{"formula": "aqueous Zr-O scission with HF2⁻ as the etching species (Zr(OH)3-OZr(OH)3 cluster for ZrO2)", "case": "no extra explicit waters, [etchant] = 1 mol/L, route where the incoming group first coordinates the metal", "xc": "ωB97M-V/SMD//B3LYP-D4", "remark": "this method missed its lab check; includes the metal's uptake of water; the metal may hold too few waters; with so few waters the separated reactants lie too high, so the etchant seems too reactive; forms with a further bridge, which can be much lower, were left out", "electronic energy of the third intermediate relative to the separated reactants (with the bond whole and a new group other than water on the metal) [kJ/mol]": -168.3, "electronic energy of the fourth transition state relative to the separated reactants (Zr-O breaks) [kJ/mol]": -115.3, "electronic energy of the product complex relative to the separated reactants [kJ/mol]": -123.8}
{"formula": "Si-O bond breaking by acid hydrolysis (H3O⁺, aqueous) in the SiF3-OSi(OH)3 cluster model of SiO2", "case": "explicit solvation by 4 further H2O, 1 mol dm⁻³ etchant, by an associative mechanism", "xc": "ωB97M-V/SMD//B3LYP-D4", "remark": "this method missed its lab check; probably too high, as the hydronium must stay beside the bond", "electronic energy of the third intermediate relative to the separated reactants (adduct) [kJ/mol]": -30.2, "electronic energy of the fourth transition state relative to the separated reactants (Si-O breaks) [kJ/mol]": -24.5, "electronic energy of the product complex relative to the separated reactants [kJ/mol]": -29.1}
{"formula": "Si–O bond cleavage in water of the SiON model cluster Si(NH2)2(OH)–OSiH3 by two equivalents of HF", "case": "associative mechanism, 3 additional explicit waters, preformed etchant complex at 1 mol/L", "xc": "ωB97M-V/SMD//B3LYP-D4", "remark": "this method missed its lab check", "electronic energy of the third intermediate relative to the separated reactants (adduct) [kJ/mol]": -162.1, "electronic energy of the fourth transition state relative to the separated reactants (H transfer) [kJ/mol]": -137.5, "electronic energy of the fourth intermediate relative to the separated reactants (adduct) [kJ/mol]": -149.3, "electronic energy of the fifth transition state relative to the separated reactants (Si-O breaks) [kJ/mol]": -124.7, "electronic energy of the product complex relative to the separated reactants [kJ/mol]": -189.9}
{"formula": "the aqueous cleavage of the Ti-N bond of TiF3-NHTi(OH)3 (a cluster model of the oxidised surface of a nitride of Ti) by H2O2 (keeping its O-O bond)", "case": "3 further explicit waters, etchant at 1 mol/L, a path on which the metal first binds the new group", "xc": "ωB97M-V/SMD//B3LYP-D4", "remark": "this method missed its lab check; includes the metal's uptake of water; the metal may hold too few waters; forms with a further bridge, which can be much lower, were left out", "electronic energy of the third intermediate relative to the separated reactants (with the bond whole and a new group other than water on the metal) [kJ/mol]": -194.2, "electronic energy of the fourth transition state relative to the separated reactants (Ti-N breaks) [kJ/mol]": -165.3, "electronic energy of the product complex relative to the separated reactants [kJ/mol]": -260.0}
{"formula": "cleavage of the Si–N bond by HF in water for the SiF3-N(CH3)2 cluster model of SiCN", "case": "explicit solvation by 3 further H2O, 1 mol dm⁻³ etchant, by an associative mechanism", "xc": "ωB97M-V/SMD//B3LYP-D4", "remark": "this method missed its lab check", "electronic energy of the third intermediate relative to the separated reactants (adduct) [kJ/mol]": -162.8, "electronic energy of the product complex relative to the separated reactants [kJ/mol]": -186.2}
{"formula": "Si nitride Si-N bond cleavage by HF2⁻ (Si(NH2)2(OH)-NHSiH3 cluster, aqueous phase)", "case": "explicit solvation by 2 further H2O, 1 mol dm⁻³ etchant, by an associative mechanism", "xc": "ωB97M-V/SMD//B3LYP-D4", "remark": "this method missed its lab check", "electronic energy of the third intermediate relative to the separated reactants (adduct) [kJ/mol]": -52.9, "electronic energy of the fourth transition state relative to the separated reactants (Si-N breaks and H transfer) [kJ/mol]": -26.5, "electronic energy of the product complex relative to the separated reactants [kJ/mol]": -113.8}